DFT results

When interstitial Cl (Cl(i)) in Cu2CdGeTe2Se2 (C2) is calculated with the study of a defect (r2SCAN+rVV10, against HSE06's band edges), the ΔH_f of the defect at E_F = E_VBM + E_g/2 in its most favorable growth limit is 2.47 eV and the interstitial formation energy at mid-gap (elemental reference) is 0.82 eV.
When interstitial Ag (Ag(i)) in MgCdZn2Se4 (I-42m) is calculated with the study of a defect (r2SCAN+rVV10, against HSE06's band edges), the ΔH_f of the defect at E_F = E_VBM + E_g/2 in its most favorable growth limit is 1.23 eV and the interstitial formation energy at mid-gap (elemental reference) is 1.23 eV.
We ran the study of a defect (r2SCAN, against HSE06's band edges) on interstitial H (H(i)) in Mg2SeS (P-4m2) and found that its ΔH_f of the defect at E_F = E_VBM + E_g/2 in its most favorable growth limit is 1.83 eV.
We ran the study of a defect (r2SCAN, against HSE06's band edges) on interstitial H (H(i)) in minium (lead(II,IV) oxide) and found that its ΔH_f of the defect at E_F = E_VBM + E_g/2 in its most favorable growth limit is 0.50 eV.
We ran the study of a defect (r2SCAN, against HSE06's band edges) on interstitial Cd (Cd(i)) in SrMg2O3 (Immm) and found that its ΔH_f of the defect at E_F = E_VBM + E_g/2 in its most favorable growth limit is 5.90 eV and its interstitial formation energy at mid-gap (elemental reference) is 5.90 eV.
When Cs incorporated on the Ba sublattice (CsBa) in BaTe2O6 (Cmcm) is calculated with the study of a defect (r2SCAN, against HSE06's band edges, with one trapped carrier's self-interaction removed), the ΔH_f of the defect at E_F = E_VBM + E_g/2 in its most favorable growth limit is 0.47 eV.
When Ag incorporated on the Zn sublattice (AgZn) in MgZn7O8 (P3m1) is calculated with the study of a defect (r2SCAN, against HSE06's band edges, with one trapped carrier's self-interaction removed), the ΔH_f of the defect at E_F = E_VBM + E_g/2 in its most favorable growth limit is 2.07 eV.
When interstitial Be (Be(i)) in ZrO2 (zirconium dioxide) (Pca21) is calculated with the study of a defect (r2SCAN, against HSE06's band edges), the ΔH_f of the defect at E_F = E_VBM + E_g/2 in its most favorable growth limit is -0.29 eV and the interstitial formation energy at mid-gap (elemental reference) is -0.88 eV.
We ran the study of a defect (r2SCAN, against HSE06's band edges) on interstitial H (H(i)) in SrNb8O14 (Pbam) and found that its ΔH_f of the defect at E_F = E_VBM + E_g/2 in its most favorable growth limit is -0.23 eV.
We ran the study of a defect (r2SCAN+rVV10, against HSE06's band edges) on interstitial Li (Li(i)) in AgIn2AsS2 (I-4m2) and found that its ΔH_f of the defect at E_F = E_VBM + E_g/2 in its most favorable growth limit is 0.62 eV and its interstitial formation energy at mid-gap (elemental reference) is -1.63 eV.
When interstitial H (H(i)) in CsLi2Cl3 (Pbcn) is calculated with the study of a defect (r2SCAN, against HSE06's band edges), the ΔH_f of the defect at E_F = E_VBM + E_g/2 in its most favorable growth limit is 2.19 eV.
We ran the study of a defect (r2SCAN+rVV10, against HSE06's band edges) on Ga on Sn's site in MgCdSn2As4 (I-4) and found that its ΔH_f of the defect at E_F = E_VBM + E_g/2 in its most favorable growth limit is 0.58 eV and its defect formation energy E_f (most stable site, E_F at mid-gap, growth conditions favoring the defect) is 0.58 eV.